According to ωB97X-D3(BJ), gaseous ZrCl3(hfac)⁻ (doublet, anion of: trichloro(hexafluoroacetylacetonato)zirconium) has a shortest Zr–Cl bond length (central atom to ligand) of 2.388 Å, a longest Zr(center)–Cl(ligand) distance of 2.430 Å, a shortest Zr–O bond length (central atom to ligand) of 2.011 Å, a longest Zr(center)–O(ligand) distance of 2.042 Å, a minimum Cl-Zr-Cl angle of 94 deg and a largest ∠Cl–Zr–Cl of 117 deg. At the ωB97X-D3(BJ) level, gaseous ZrCl3(dmae) (name: trichloro(2-dimethylaminoethoxo)zirconium) shows a shortest Zr–Cl bond length (central atom to ligand) of 2.360 Å, a longest Zr(center)–Cl(ligand) distance of 2.380 Å, a d(Zr–O) of 1.932 Å, a d(Zr–N) of 2.473 Å, a minimum Cl-Zr-Cl angle of 99 deg and a largest ∠Cl–Zr–Cl of 115 deg.